Calculations on the (02-21) surface of Sc6Zr2N (space group P-3m1) with r²SCAN yield a work function of 3.48 eV.
Calculations on the (103) surface of BaPt2SnBi (space group P21/m) with r2SCAN+rVV10 yield a work function of 3.71 eV.
With r²SCAN, we obtain for the (100) surface of Lu₇Bi₈ZrO₃₂ (space group I222, orthorhombic) a work function of 5.31 eV.
With GGA-PBEsol, we obtain for the (101) surface of Hf₄NiGa (space group P4/mcc, tetragonal) (NSP calculation) a work function of 3.81 eV.
Calculations on the (110) surface of Eu₃CdO (space group Pm3̄m, cubic) with r²SCAN yield a work function of 2.48 eV.
With r²SCAN, we obtain for the (101̄4) surface of Ru₂Ir₅ (space group R3̄m, rhombohedral) a work function of 5.30 eV.
Calculations on the (01-11) surface of Sc3Ni2Ir (space group P-3m1) with r2SCAN+rVV10 yield a work function of 3.42 eV.
With r²SCAN, we obtain for the (101̄0) surface of Mn₂Al₅ (space group P6₃/mmc, hexagonal) a work function of 4.33 eV.